Computed values

formula; space group; theory; V/N [Å³ per atom]
EuPtH6; R-3m; r2SCAN; 10.0
Ca₃La₂Au₂; No. 12; r2SCAN; 32.2
IrBr₂F₂; No. 65; r2SCAN+rVV10; 17.8
Na₂ScOsO₆; No. 12; r2SCAN; 11.6